{"formula": "hexagonal NiSe(10-10) slab", "case": "6.3 Å film", "xc": "PBEsol", "vacuum work function [eV]": 5.03}